{"compound": "amorphous In-Ga-Zn oxide (In:Ga:Zn = 1:4:1)", "system": "Ga atom (bonded to 6 O; 3.47 Å from the defect) at interstitial H (charge +1; as a hydroxyl; nearest metals Ga at 2.3 Å, In at 2.8 Å, Ga at 3.0 Å, Zn at 3.1 Å and Ga at 3.2 Å)", "method": "r2SCAN", "remark": "such values missed their lab check; a learned potential made the glass; includes a lasting rearrangement of the glass; the sign means little, as η is near 1", "⁷¹Ga QCC (C_Q) [MHz]": -17.7, "η (EFG)": 0.92}
{"compound": "amorphous In-Ga-O with In:Ga = 2:1", "system": "Ga atom (bonded to 6 O; 2.67 Å from the defect) at interstitial H (charge -1; as a hydroxyl; nearest metals In at 2.5 Å, Ga at 2.7 Å, In at 2.8 Å, In at 2.8 Å and Ga at 2.9 Å)", "method": "r2SCAN", "remark": "such values missed their lab check; a learned potential made the glass; it may ionize in a larger cell; metals trap two of the electrons, and in HSE06 such forms are almost never as stable as charge +1; includes a lasting rearrangement of the glass", "⁷¹Ga QCC (C_Q) [MHz]": 20.6, "η (EFG)": 0.80}
{"compound": "amorphous In-Ga-O with In:Ga = 1:2", "system": "Ga atom (bonded to 5 O; 3.73 Å from the defect) at interstitial H (charge +1; as a hydroxyl; nearest metals Ga at 2.4 Å, In at 2.6 Å, In at 2.7 Å, In at 2.9 Å and Ga at 3.1 Å)", "method": "HSE06 on r²SCAN geometries", "remark": "such values missed their lab check; a learned potential made the glass; the sign means little, as η is near 1", "⁷¹Ga QCC (C_Q) [MHz]": -16.4}
{"compound": "amorphous Ga-Zn-O with Ga:Zn = 2:1", "system": "Ga atom (bonded to 4 O; 3.06 Å from the defect) at an O vacancy holding one H (charge +1; as H on metal; the missing O was bonded to 2 Ga and 1 Zn; nearest metals Ga at 1.6 Å, Zn at 2.4 Å, Ga at 2.4 Å, Ga at 3.1 Å and Ga at 3.1 Å)", "method": "r2SCAN", "remark": "such values missed their lab check; a learned potential made the glass", "⁷¹Ga QCC (C_Q) [MHz]": 9.8, "η (EFG)": 0.66}
{"compound": "a-In–Ga–Zn–O with cation ratio In:Ga:Zn = 2:3:1", "system": "Ga atom (bonded to 4 O; 2.69 Å from the defect) at interstitial H (charge -1; as H on metal; nearest metals Ga at 1.7 Å, Zn at 1.8 Å, Ga at 2.7 Å, Ga at 3.1 Å and In at 3.2 Å)", "method": "HSE06 on r²SCAN geometries", "remark": "such values missed their lab check; a learned potential made the glass; usually not the lowest form at this charge", "⁷¹Ga QCC (C_Q) [MHz]": -15.5}
{"compound": "amorphous Ga-Zn-O with Ga:Zn = 1:1", "system": "Ga atom (bonded to 4 O; 3.93 Å from the defect) at an O vacancy (charge +2; the missing O was bonded to 2 Ga and 1 Zn; nearest metals Ga at 2.0 Å, Ga at 2.4 Å, Zn at 2.7 Å, Ga at 3.5 Å and Ga at 3.7 Å)", "method": "r2SCAN", "remark": "such values missed their lab check; a learned potential made the glass", "⁷¹Ga QCC (C_Q) [MHz]": 24.8, "η (EFG)": 0.62}
{"compound": "amorphous In-Ga-O with In:Ga = 1:5", "system": "Ga atom (bonded to 5 O; 3.70 Å from the defect) at an O vacancy (charge 0; the missing O was bonded to 3 Ga; nearest metals Ga at 1.5 Å, Ga at 1.8 Å, Ga at 2.4 Å, Ga at 2.9 Å and In at 3.6 Å)", "method": "HSE06 on r²SCAN geometries", "remark": "such values missed their lab check; a learned potential made the glass", "⁷¹Ga QCC (C_Q) [MHz]": 19.2}
{"compound": "a-In–Ga–Zn–O with cation ratio In:Ga:Zn = 1:2:1", "system": "Ga atom (bonded to 5 O; 3.73 Å from the defect) at interstitial H (charge -1; as H on metal; nearest metals In at 1.7 Å, Ga at 1.8 Å, Ga at 2.5 Å, Zn at 3.1 Å and Ga at 3.4 Å)", "method": "LAK on r²SCAN geometries", "remark": "such values missed their lab check; a learned potential made the glass; usually not the lowest form at this charge; includes a lasting rearrangement of the glass", "⁷¹Ga QCC (C_Q) [MHz]": 10.3}
{"compound": "amorphous Ga-Zn-O with Ga:Zn = 1:2", "system": "Ga atom (bonded to 4 O; 2.39 Å from the defect) at interstitial H (charge -1; as a hydroxyl; nearest metals Ga at 2.4 Å, Ga at 2.5 Å, Zn at 2.8 Å, Ga at 2.8 Å and Zn at 3.3 Å)", "method": "r2SCAN", "remark": "such values missed their lab check; a learned potential made the glass; it may ionize in a larger cell; metals trap two of the electrons, and in HSE06 such forms are almost never as stable as charge +1; includes a lasting rearrangement of the glass", "⁷¹Ga QCC (C_Q) [MHz]": -12.5, "η (EFG)": 0.70}
{"compound": "amorphous Ga-Zn oxide (Ga:Zn = 5:1)", "system": "Ga atom (bonded to 6 O; 3.70 Å from the defect) at an O vacancy with one H 2.0 Å away (charge -1; as H on metal; the missing O was bonded to 3 Ga; the metals nearest to the vacant site are Ga at 1.2 Å, Ga at 1.5 Å, Ga at 2.9 Å, Ga at 3.3 Å and Ga at 3.5 Å)", "method": "r2SCAN", "remark": "such values missed their lab check; a learned potential made the glass; metals trap two of the electrons; includes a lasting rearrangement of the glass", "⁷¹Ga QCC (C_Q) [MHz]": -18.6, "η (EFG)": 0.07}
{"compound": "amorphous-phase Ga₂O₃", "system": "Ga atom (bonded to 4 O; 2.84 Å from the defect) at an O vacancy (charge +2; the missing O was bonded to 3 Ga; nearest metals Ga at 2.4 Å, Ga at 2.7 Å, Ga at 2.8 Å, Ga at 3.0 Å and Ga at 3.0 Å)", "method": "r2SCAN", "remark": "such values missed their lab check; a learned potential made the glass", "⁷¹Ga QCC (C_Q) [MHz]": 22.2, "η (EFG)": 0.65}
{"compound": "a-In–Ga–Zn–O with cation ratio In:Ga:Zn = 3:2:1", "system": "Ga atom (bonded to 5 O at 1.84 to 2.19 Å), sample 6, generated by quenching, no defect introduced", "method": "r²SCAN with semicore states", "remark": "such values missed their lab check; a learned potential made the glass", "⁷¹Ga QCC (C_Q) [MHz]": -25.9}
{"compound": "melt-quenched amorphous InGaZnO₄ (quench rate 3 K/ps)", "system": "Ga atom (with a share of the trapped electrons; neighbours O at 1.83 and 1.90 Å; H at 1.65 Å; nearest metal In at 2.86 Å; 1.37 Å from the defect) at an O vacancy with one H 2.3 Å away (charge -1; as H on metal; the missing O was bonded to 2 In and 1 Ga; the metals nearest to the vacant site are Ga at 1.4 Å, In at 1.8 Å, In at 2.2 Å, Ga at 3.3 Å and Zn at 3.5 Å)", "method": "r2SCAN", "remark": "such values missed their lab check; a learned potential made the glass; metals trap two of the electrons, and in HSE06 such forms are almost never as stable as charge +1", "⁷¹Ga QCC (C_Q) [MHz]": 11.3, "η (EFG)": 0.46}
{"compound": "amorphous Ga-Zn-O with Ga:Zn = 1:5", "system": "Ga atom (bonded to 5 O at 1.84 to 2.11 Å), sample 3, generated by quenching, no defect introduced", "method": "LAK on r²SCAN geometries", "remark": "such values missed their lab check; a learned potential made the glass", "⁷¹Ga QCC (C_Q) [MHz]": 8.3}